hexafluoroacetylacetone (enol) adsorbed on Si0.5Ge0.5(100)-(2×1), with one H on each dimer atom, coverage 0.82 per nm², intact / r2SCAN+rVV10 (remark: one random arrangement of the alloy; at best metastable, as a reacted form is lower in r2SCAN+rVV10) / shortest nonbonded F···Ge distance between adsorbate F and surface Ge 3.46 Å